When NaLiScSbS4 in P2/m is calculated with BLYP, the formation energy per atom is -1.33 eV atom⁻¹.